First-principles data

Q: What does PBE0-1/3 give for PdSe6Cl2 (space group P21/c)?
A: The theoretical largest spacing between adjacent energy levels near the Fermi level is 3.155 eV and the theoretical HOMO-LUMO gap is 3.155 eV.

Q: What does GGA-PBEsol give for Al4Se3STe2 (space group Cm)?
A: The compression modulus is 25 GPa.

Q: What does r²SCAN give for a W2MoVO8(010) slab (space group Cmmm) (t_film = 10.2 Å) (remark: doubtful)?
A: The average nearest-neighbor distance is 1.937 angstrom, the separation of the film's two opposite outermost atomic planes is 9.586 angstrom and the minimum nearest-neighbour distance is 1.854 angstrom.

Q: What does HSE give for Ti4C2O (space group C2/m)?
A: The theoretical E_g is 0.0 eV.

Q: What does HSE give for W substituting for Zr in HfZrAl4 (space group F-43m) (1 in 4)?
A: The substitutional energy is 2.5 eV.

Q: What does OFR2 give for CuSn2 (space group Fm-3m) (remark: doubtful: it includes the strain energy of another functional's geometry)?
A: The formation energy is 0.1 eV per atom.

Task: estimate the r²SCAN result for the (11-20) surface of MgAu2ZnAl (space group P3m1) (8.9 Å film) (remark: doubtful).
Answer: DOS within ~0.2 eV of E_F 0.270 states/eV per atom

Q: What does SevenNet-l3i5 (machine-learned potential) give for MnIr4 (space group I4/m) (remark: not the ground state)?
A: The V/N is 14 Å^3/atom.

Task: estimate the HSE result for Ga5AlN3Sb3 (space group Cm).
Answer: theoretical largest spacing between adjacent energy levels near the Fermi level 0.421 eV and theoretical HOMO-LUMO gap 0.421 eV

Q: What does LDA give for the Tl_Si[0] defect in Tl2MnSiSe4 (space group I-42m) (32-atom supercell, referenced to the pure elements) (remark: not the ground state; doubtful: it includes the strain energy of another functional's geometry)?
A: The defect formation energy is 1.3 eV.

Task: estimate the HSE result for Pt3Pd2Zn4 (space group P-3m1).
Answer: DOS within ~0.2 eV of E_F 0.214 states/eV per atom

Task: estimate the GGA-PBEsol result for the (110) surface of Pb2Sn2SSe3 (space group P4mm) (6.0 Å film).
Answer: average nearest-neighbor distance 2.697 angstrom, separation of the film's two opposite outermost atomic planes 2.881 angstrom and minimum nearest-neighbour distance 2.655 angstrom